Computed values

Q: What does GAM give for a neutral vacant Ge site (site 7 of 9) in Sn<sub>5</sub>Ge<sub>9</sub>Si<sub>2</sub> in Cm (relative to the pure elements, supercell of 48 atoms) (remark: doubtful: it includes the strain energy of another functional's geometry)?
A: The E<sub>form</sub> is 1.88 eV.

Q: What does GGA-PBEsol give for neutral C on the Ni site in NiCN<sub>2</sub> in Cmcm (relative to the pure elements, supercell of 32 atoms)?
A: The E<sub>form</sub> is 2.38 eV.

Task: estimate the rMS-RPBEl result for Sc3Al3SiN5 in Cm (far pair) (remark: doubtful: it includes the strain energy of another functional's geometry).
Answer: binding energy E<sub>b</sub> of the defect pair (negative for attraction) -1.493 eV

Task: estimate the r²SCAN result for V<sub>2</sub>GaC in P6<sub>3</sub>/mmc.
Answer: calculated energy band gap 0.00 eV

Task: estimate the MACE-MPA-0 (machine-learned potential) result for the LiBeAs(11-20) surface in P6<sub>3</sub>mc (7.7 Å thick film).
Answer: specific surface energy 0.70 J/m²

Task: estimate the r2SCAN+D3(BJ)+SOC result for a 2D form of CuAlTe<sub>2</sub> in Pm (3-layer).
Answer: ionisation energy 4.45 eV

Q: What does HSE06+D3(BJ) give for a neutral Hf vacancy (next to 6 Te) in Hf2TaSe3Te3 in P3m1 (36-atom cell, from the pure elements) (remark: doubtful: it includes the strain energy of another functional's geometry)?
A: The E<sub>form</sub> is 5.24 eV.

Task: estimate the SevenNet-0 (machine-learned potential) result for the PtAg<sub>2</sub>Cu<sub>3</sub>(110) surface in Pmmm (6.6 Å thick film).
Answer: specific surface energy 1.08 J/m²

Q: What does mBEEF give for an Ag dopant on a Cu site in Sc<sub>8</sub>PdCu<sub>2</sub> in C2/m (25% Ag-doped)?
A: The DOS within ~0.4 eV of E<sub>F</sub> is 0.911 states/eV per atom.

Q: What does HSE06+D3 give for Zr<sub>3</sub>S<sub>5</sub>Te in P31m?
A: The calculated minimum direct energy gap is 1.812 eV.

Q: What does LDA give for a P dopant on a Se site (site 1 of 3) in Pb<sub>4</sub>Sn<sub>3</sub>S<sub>4</sub>Se<sub>3</sub> in Cm (1 out of 9) (remark: doubtful: it includes the strain energy of another functional's geometry)?
A: The energy of substitution is 1.32 eV.

Q: What does r²SCAN give for a Re dopant on a Ga site in delafossite CuGaO<sub>2</sub> (14.3% Re-doped)?
A: The unit cell dimension a is 3.007 Å, the cell length c is 17.13 Å, the average distance from the dopant site to its 6 nearest neighbors is 2.066 Å and the atomic volume change ΔΩ/Ω<sub>0</sub> is 2.696 %.